dissociation of gaseous FeCl2(CO)2⁺ into FeCl(CO)2 and Cl⁺ by ωB97M-V//ωB97X-D3(BJ) (remark: not checked against measurements; a ground state's spin is unsure) → dissociation energy at 0 K 7.30 eV
Pt5TlSi in P4/mmm, relaxed using the r2SCAN functional by LAK → ballistic-limit conductance per cross-sectional area, current crossing the (001) plane 0.430 ×10¹⁵ S/m², ballistic-limit conductance per cross-sectional area, current crossing the (100) plane 0.547 ×10¹⁵ S/m², ballistic-limit conductance per cross-sectional area, current crossing the (110) plane 0.542 ×10¹⁵ S/m², ballistic-limit conductance per cross-sectional area, current crossing the (101) plane 0.533 ×10¹⁵ S/m², ballistic-limit conductance per cross-sectional area, current crossing the (111) plane 0.544 ×10¹⁵ S/m²
amorphous MoO3 with 4.1 OH/nm² (model of the native oxide on Mo), reaction Si(nPr)(OMe)3 → Si(nPr)(OMe)2* + OMe* (Si(nPr)(OMe)3 = trimethoxy(propyl)silane), 1.46 nm² supercell, gas pressure 10 Pa by transition-state theory on ωB97M-V//r2SCAN+rVV10 (remark: r2SCAN+rVV10 missed its lab check on sticking probabilities; from a constrained structure, not a true saddle; one patch of a glass that a learned potential made; the product can fall back, so it assumes a further step that takes 1 s; with estimated vibrations) → log10 of the net turnover frequency in s⁻¹ at 150 °C, neglecting competing reactions -2.6, log10 of the net turnover frequency in s⁻¹ at 250 °C, neglecting competing reactions -5.0, log10 of the net turnover frequency in s⁻¹ at 350 °C, neglecting competing reactions -6.8, log10 of the net turnover frequency in s⁻¹ at 450 °C, neglecting competing reactions -8.1
rutile SnO2 in P42/mnm, Al on Sn's site, charge 0, spin 1/2, about C2v symmetry, nucleus: Sn with 6 O at 2.06 to 2.09 Å, 4.86 Å from the atom with the most spin, mean of 4 alike by PBEsol on HSE06 geometries (remark: the isotropic part lacks core polarization) → a_iso(¹¹⁹Sn) 17.3 MHz, ¹¹⁹Sn dipolar hyperfine coupling T (A∥ = a_iso + 2T) -0.28 MHz
sapphire (alumina), substitutional fluorine impurity at the oxygen site, charge 0, spin 1/2, about C2 symmetry, nucleus: Al with 6 O at 1.86 to 1.99 Å, 3.51 Å from the atom with the most spin, mean of 2 alike by r2SCAN on HSE06 geometries (remark: this charge is never the stable one) → e²qQ/h of ²⁷Al 1.97 MHz, atomic spin population (Voronoi partitioning) 0.004 electrons
pair of neutral Cr and Pt atoms in vacuum, lowest electronic state found, classical scattering, repulsive part of the potential, vs. center-of-mass energy by scalar-relativistic MP2 (remark: not checked against measurements; less sure, as one determinant describes the pair poorly; far from CCSD(T), as second order isn't enough) → diffusion cross-section Q⁽¹⁾ at E = 100 eV 4.07 Å², diffusion cross-section Q⁽¹⁾ at E = 300 eV 2.69 Å², diffusion cross-section Q⁽¹⁾ at E = 1000 eV 1.56 Å², diffusion cross-section Q⁽¹⁾ at E = 3000 eV 0.860 Å²
As2Se3 in C2/m, In on As's site, on the 4i site with 6 Se neighbours at a mean 2.68 Å, in the growth that favours it most, with chemical potentials relative to the elements of -1.37 eV for In and 0 eV for As by r2SCAN+rVV10 with HSE06 band edges (remark: not checked against measurements) → E_f(q = 0, E_F = E_VBM) 0.03 eV, defect formation energy E^f for a mid-gap Fermi level 0.03 eV
CH3 transfer from adsorbed Si(CH3)(OC(CF3)(CHC(CF3)(O))) to the Ir(111) surface leaving adsorbed SiOC(CF3)(CHC(CF3)(O)) by r2SCAN+rVV10//rev-vdW-DF2 (remark: the same calculation in rev-vdW-DF2 missed its lab check) → intrinsic activation energy of the surface step, from the adsorbed reactant 1.27 eV
reaction SiFCl2(g) + e⁻ → SiCl2⁺(g) + F(g) + 2e⁻ by r2SCAN-D4//ωB97X-D3(BJ) (remark: not checked against measurements) → reaction threshold energy from thermochemistry at 0 K 14.22 eV
polar o-phase (Pca21) HfO2 (001) film with 6 layers of metal ions and vacuum on both sides, polar axis ∥ c, NH3 coverage of 2 per 26 Å² cell on each face, face signs from as-cut P by one-shot HSE06 on r2SCAN+rVV10 orbitals and geometries (remark: not checked against measurements; the lowest empty level may be a vacuum state; the film left that phase as it relaxed, and what it became depends on the search; sensitive to the arrangement of H; the k-mesh can miss a band edge) → EA (positive polar face) 0.58 eV, E_ea (negatively polarised face) 0.56 eV, calculated E_g (counting any surface states) 4.5 eV
w-Al0.67Sc0.33N(0001) capacitor (Al(111) electrodes, shorted, V = 0), 8 cation planes thick, ordered alloy with zigzag chains of the rarer cation, fcc Al strained to fit the film, abrupt single-domain model, with 2/3 N added for each outermost cation at its top interface by r2SCAN+rVV10 (remark: not checked against measurements; an electrode reconstructed) → Δ[(φ_n,top + φ_n,bottom)/2] between polarization states (up − down) -0.05 eV, up-polarity energy with respect to down polarity -0.13 J m-2, top-electrode voltage at which both polarization states are equally stable (to first order) 0.06 V
sinoite (disilicon dinitride oxide), substitutional tin impurity at the silicon site, net magnetization 1 μB (q = -1), 0 μB (q = -2) by DD-r2SCAN (remark: one charge is never the lowest (negative U)) → mass-weighted atomic displacement between the relaxed -1 and -2 charge states 5.29 amu^½ Å, maximum ionic displacement between the -1 and -2 charge states 0.80 Å
gaseous BH2(OtBu), name: (tert-butoxy)borane by ωB97M-V without VV10//ωB97X-D3(BJ) (remark: not checked against measurements) → orientationally averaged static electronic polarizability 10.4 Å^3
pair of neutral Si and V atoms in vacuum, lowest-energy state found, separate α and β spatial orbitals by scalar-relativistic PBE0 (remark: unlike r2SCAN's) → number of unpaired electrons (n_α − n_β) at r = 0.8 Å 1
initially bare Mo(100), after adsorbing 7.6 S per nm², 0.79 nm² cell by RPBE//r2SCAN+rVV10 (remark: r2SCAN+rVV10 missed its lab check on level shifts; r2SCAN+rVV10's magnetism here may be an artefact) → WF 4.34 eV, work-function difference, modified minus unmodified surface 0.44 eV
an isolated pair of neutral Ne and Se atoms, lowest electronic state found, spin-unrestricted by scalar-relativistic r2SCAN → number of unpaired electrons (n_α − n_β) at r = 1.8 Å 0.00, number of unpaired electrons (n_α − n_β) at r = 2 Å 2, number of unpaired electrons (n_α − n_β) at r = 2.2 Å 2, number of unpaired electrons (n_α − n_β) at r = 2.4 Å 2, number of unpaired electrons (n_α − n_β) at r = 2.6 Å 2, number of unpaired electrons (n_α − n_β) at r = 2.8 Å 2